Computed values

Compound; System; Method; Remark; E_a,app (from the gas-phase reactant) [eV]
the reaction MoF6* → MoF5* + F* on Mo(110); -; RPBE//rev-vdW-DF2; the saddle is mainly another motion than the bond's breaking; -1.16
the reaction Ru(EtCp)(dmpd)* → Ru(CH3C(CH)CHC(CH2)CH3)(EtCp)* + H* on Ru(0001) precovered with 0.6 dmpd per nm²; 1.59 nm² cell, dmpd: 2,4-dimethylpentadienyl; RPBE//rev-vdW-DF2; any barrier to entering the layer is left out; 2.77
the reaction Rh(CH2CHCH2)3* → Rh(CH2CHCH2)2(CH2CHCH)* + H* on Rh(111) precovered with 12.7 H per nm²; 1.57 nm² cell; rev-vdW-DF2; "this method missed its lab check on clean surfaces' barriers; any barrier to entering the layer is left out"; -0.53
the reaction CO2* → CO* + O* on Si-terminated tetragonal MoSi2(112) precovered with 12.1 O per nm²; 1.24 nm² cell; RPBE//rev-vdW-DF2; "the layer has a lower arrangement that the search missed; the barrier may be too high, as the path starts above the reactants' lowest state; the surface itself rearranges; the layer rearranges into a higher form than its reference, and a lower one may exist; may include a further rebuilding of the surface"; 1.32